First-principles data

crystal & space group & functional & result \\
\hline
V$_4$SiAs$_2$ & No. 140 & DFT-r2SCAN & volume 15 Å³ per atom \\
Hf$_4$Ni$_2$Al$_5$ & No. 10 & DFT-r2SCAN & mean interband ε2 from 800 to 2500 nm 42 \\
YIn$_2$IO$_8$ & No. 65 & DFT-r2SCAN & volume 13 Å³ per atom \\
Zr$_6$SnSb$_2$ & No. 189 & DFT-r2SCAN & states at the Fermi level 0.27 per eV per atom \\
CaBi$_2$O$_3$(TeO$_3$) & No. 146 & DFT-r2SCAN & formation energy -1.6 eV per atom \\
TiV3C & Pnma & DFT-r2SCAN & unscreened plasma energy of free electrons 2.81 eV; least unscreened plasma energy over polarisations 1.62 eV; lowest plasmon 15.34 eV; sunlight absorbed by an opaque piece 41 %; daylight through a 10 nm film 20 %; width of hyperbolic range 0.00 eV \\
Ba$_3$Ta$_6$Si$_4$O$_{26}$ & No. 189 & DFT-r2SCAN & elastic constant (C11) 260 GPa; elastic constant (C12) 89.7 GPa; elastic constant (C13) 19.2 GPa; elastic constant (C33) 238 GPa; elastic constant (C44) 64.8 GPa \\
HgMnTc2O8 & P-3m1 & DFT-HSE06 & theoretical least direct gap 2.01 eV; theoretical band gap with spin-orbit coupling 1.95 eV \\
MgMnSnF$_6$ & No. 149 & r2SCAN+U & quadrupole coupling size (Mn) 17.8 MHz; highest NQR line (Mn) 5.34 MHz; field gradient Vzz (Sn) -0.97 ×10²¹ V/m²; field gradient's asymmetry (Sn) 0.00; field gradient Vzz (F) -4.60 ×10²¹ V/m²; field gradient's asymmetry (F) 0.46 \\
ordered InSn$_{0.5}$Ge$_{0.5}$P$_2$ & No. 42 & DFT-HSE06 & theoretical band gap 0.0 eV \\
Ca$_3$TaO$_6$ & No. 148 & DFT-r2SCAN & nearest neighbours (Ta–O) 1.99 Å; nearest neighbours (Ca–O) 2.30 Å \\
Zr$_3$NiIr$_2$Ga$_3$ & No. 189 & DFT-r2SCAN & theoretical band gap 0.0 eV \\
TlCaZrF$_7$ & No. 63 & DFT-r2SCAN & electron effective mass 1.30 electron masses \\
Hf$_4$NbIr$_3$ & No. 139 & DFT-r2SCAN & volume 18 Å³ per atom \\
Ag$_{12}$Zn$_3$Al & No. 123 & DFT-r2SCAN & mean Bader basin volume (Ag) 17.6 Å³; mean Bader basin volume (Zn) 13.8 Å³; mean Bader basin volume (Al) 11.9 Å³ \\
LiLa$_2$WO$_6$ & No. 14 & r2SCAN+U & electrons per atom (filled shells, O 2p) 4.9; band centre from the valence band top (filled shells, O 2p) -4.16 eV \\
NaTa$_3$O$_8$ & No. 72 & r2SCAN+SOC & valence spin splitting 0.00 meV; valence spin splitting coefficient α 0.00 eV Å; conduction spin splitting 0.00 meV; conduction spin splitting coefficient α 0.00 eV Å \\
Hf$_4$InN & No. 10 & DFT-r2SCAN & plasma frequency 2.22 eV; rms Fermi velocity 2.93 ×10⁵ m/s; resistivity times mean free path 31.5 ×10⁻¹⁶ Ω m²; lowest plasma frequency 1.77 eV; highest plasma frequency 2.84 eV; resistivity times mean free path along best axis 20.7 ×10⁻¹⁶ Ω m² \\
BaAg2O4 & I41/a & DFT-r2SCAN & electron mass (in the ab plane) 14 m_e; electron mass (along c) 6.0 m_e \\
WTcIr$_2$ & No. 63 & DFT-r2SCAN & interband ε2 (3 eV) 37; interband ε2 (5 eV) 15 \\
Cs$_2$BiInCl$_6$ & No. 14 & r2SCAN+rVV10 & electrons per atom (filled shells, Cs 5p) 6.0; band centre from the valence band top (filled shells, Cs 5p) -8.49 eV; electrons per atom (filled shells, Bi 6s) 2.0; band centre from the valence band top (filled shells, Bi 6s) -10.69 eV; electrons per atom (filled shells, Bi 6p) 1.9; electrons per atom (filled shells, In 5s) 1.9 \\
Ca$_2$Au$_3$ZnAl$_4$ & No. 115 & DFT-r2SCAN & electrons per atom (filled shells, Au 5d) 9.6; band centre from the Fermi level (filled shells, Au 5d) -5.56 eV; electrons per atom (filled shells, Zn 3d) 10; band centre from the Fermi level (filled shells, Zn 3d) -7.64 eV; electrons per atom (filled shells, Al 3p) 2.7; band centre from the Fermi level (filled shells, Al 3p) -3.03 eV \\
Ac$_2$ZrP$_2$N$_6$ & No. 166 & r2SCAN shifted to the HSE06 gap & refractive index at 589 nm (across c) 2.66; refractive index at 589 nm (along c) 2.57 \\
Y2TiFeSi2 & P-4m2 & DFT-HSE06 & theoretical band gap 0.0 eV \\